Calculated properties

formula	space group	system	method	result
cubic VP	Fm-3m	(100) slab	r2SCAN+rVV10	E_surf 0.90 J/m^2
CdAl2O(BO3)2	R32	(10-14) surface	HSE06, with the vacuum from r2SCAN+rVV10	ionization potential from the HSE06 hybrid functional 8.56 eV; depth of the HSE06 conduction band minimum below the vacuum level 3.09 eV